monoclinic Sr₂CaWO₆, F(O), site 4e at 0.27 0.73 0.45, in the growth that favours it most
functional: r2SCAN with HSE06 band edges
remark: further charges may be stable
defect formation energy E^f for a mid-gap Fermi level: -0.70 eV

RbHSO₄ (Pc), Liᵢ
functional: HSE
remark: further charges may be stable
(+/0) thermodynamic transition level above the valence band edge: 6.13 eV
donor ionization energy (+/0): 1.24 eV